Computed values

* CrAl4 (Im-3m, no. 229): DFT (r2SCAN) atomic volume 18 Å^3/atom